Computed values

## 4H-SiC, at 4 gigapascals
PBE0@PBE results
calculated min. direct gap: 5.062 eV
experimental value: SiC (cubic, F-43m) at ambient pressure: smallest direct gap 6.0 eV (300 K)

## Al₂LuYO₆ [I4̄2m]
SevenNet-l3i5 (machine-learned potential) results
remark: without LO-TO splitting
ω_max(Γ): 757 1/cm